Computed values

Q: What does r2SCAN+rVV10 give for Li3LuBr6 (space group C2)?
A: The enthalpy of formation is -1.86 eV atom⁻¹.